First-principles data

Si(001)-2×1 with adsorbed H on all spectator sites, band of the antisymmetric Si-H stretch of SiH2 bonded to Cl and Sn (one mode per cell) at the reacting site after the step SiH2Cl2(g) → SiH2Cl* + Cl* (at the two atoms of one dimer (bare Si and bare Sn)), 2.4 nm² cell; r2SCAN+rVV10 (remark: not checked against measurements; this method's intensities are noisy on Si and Ge, and weak ones by twofold or more; the product may have lower forms); IR intensity per cell with the field normal to the surface: 9.8 km/mol